r²SCAN predicts that GaAs (F-43m) with Zr on 6.25% of the Ga sites (1.4×10²¹ cm⁻³) (periodic array of neutral dopants, at the undoped r2SCAN lattice, site symmetry -43m) (remark: not checked against measurements) has a mean nearest-neighbor distance of Zr of 2.595 Å, a displacement of Zr from the lattice site of 0.00 Å, a magnetic moment per dopant of 0.94 μB and a mean nearest-neighbor distance of the replaced atom in the undoped host of 2.454 Å.